RPBE at r2SCAN's lattice gives H at an interstitial site complexed with substitutional Sn in diamond cubic elemental silicon (charge -1, C3v symmetry) a length of the H–Si bond at the defect center in a supercell of 64 lattice sites with single-k-point sampling of 1.636 Å.